First-principles data

GaCl₃ on clean Ru(0001), molecular adsorption, coverage 0.99 nm⁻² by r2SCAN+rVV10 (remark: at best metastable, as a reacted form is lower in r2SCAN+rVV10) → surface distortion energy 0.30 eV, molecular deformation energy on adsorption 0.98 eV, adsorbate-surface interaction energy E_int at the adsorbed geometry -4.04 eV, nonlocal correlation contribution to the adsorption energy (dispersion) -0.63 eV, ΔZPE of adsorption 0.01 eV, highest adsorbate harmonic frequency 333 cm^-1
Zr(NEtMe)4 adsorbed on bare bixbyite In2O3(111), molecular adsorption, coverage 0.56 nm⁻² by r2SCAN+rVV10 → surface distortion energy 0.56 eV, molecular deformation energy on adsorption 1.47 eV, adsorbate-surface interaction energy E_int at the adsorbed geometry -5.34 eV, nonlocal correlation contribution to the adsorption energy (dispersion) -1.25 eV